Computed values

LaRh2Pt3 [Cmmm] by DFT (PBEsol) → a-axis length 5.292 Å, b-axis lattice constant 9.289 Å, c 4.322 Å, density 14.54 g/cc, nearest-neighbor distance averaged over all atoms 2.717 Å, mean nearest-neighbour (NN) distance of lanthanum for a coordination number of 18 3.312 Å
K2MgCdP2 [P-4m2] by DFT (PBEsol) (remark: doubtful) → static εr 13.2
Zr2Ir [I4/mmm] by DFT (r2SCAN) → intrinsic resistivity at 300 K 34.8 μΩ·cm
KLuRuH6 [F-43m] by hybrid DFT (HSE06) → theoretical electronic band gap 3.76 eV
PtPdIn [C2/m] by DFT (PBEsol) → N(E) within ~0.2 eV of EF 0.332 states/eV per atom, isotropic shear modulus μ (Hill approximation) 56.68 GPa, Young's modulus E in the Hill approximation 153.8 GPa, unscreened plasma energy averaged over polarisation directions 5.344 eV, ρ × λ (directional average) 13.41 10⁻¹⁶ Ω m², Poisson's ratio (Voigt–Reuss–Hill average) 0.357
Cd2TiO4 [C2/m] by DFT (PBEsol) → isotropic shear modulus μ (Hill approximation) 38.22 GPa, Young's modulus E in the Hill approximation 104.2 GPa, Poisson's ratio (Voigt–Reuss–Hill average) 0.363, aggregate compressional wave velocity VP 5.145 km/s, S-wave velocity of the polycrystalline material 2.388 km/s
ScZnAlO4 [Imma] by DFT (PBEsol) → lowest Γ-point phonon frequency excluding acoustic modes (imaginary reported as negative) 129.3 1/cm, mean electronic dielectric constant ε∞ 4.090, lattice thermal conductivity at room temperature, averaged over x, y and z 14.56 W/m·K, isotopically pure lattice thermal conductivity κ_pure at room temperature, averaged over x, y and z 14.75 W/m·K, direction-averaged n(0) 2.022
CdTlPSe [R3m] by PET-MAD-S 1.6 (machine-learned potential) → incompressibility 51 GPa